Calculated properties

- MgO (magnesia), substitutional N on the O site complexed with substitutional Na on the Mg site, charge +1, spin 1/2, about Cs symmetry, nucleus: Mg with 6 O at 2.04 to 2.26 Å, 3.01 Å from the atom with the most spin, mean of 2 alike: DD-PBE0 on HSE06 geometries (remark: this charge is never the stable one) ²⁵Mg nuclear quadrupole coupling constant 5.53 MHz, local spin population from Voronoi analysis 0.004 electrons
- α-Al2O3 (R-3c), Cl on O's site next to Mg on Al's site, charge +1, spin 1/2, about C1 symmetry, nucleus: Mg with 4 O at 1.86 to 2.22 Å and 1 Cl at 2.32 Å, part of the defect, 2.62 Å from the atom with the most spin: HSE06 (remark: this charge is never the stable one) ²⁵Mg nuclear quadrupole coupling constant 17.3 MHz, quadrupole asymmetry parameter 0.61, local spin population from Voronoi analysis 0.001 electrons
- BN (F-43m), Mg on B's site next to interstitial H, charge +1, spin 1/2, about Cs symmetry, nucleus: Mg with 4 N at 1.83 to 1.86 Å, part of the defect, 1.86 Å from the atom with the most spin: PBEsol on HSE06 geometries (remark: probably depends on the cell's size) ²⁵Mg nuclear quadrupole coupling constant -10.3 MHz, local spin population from Voronoi analysis 0.017 electrons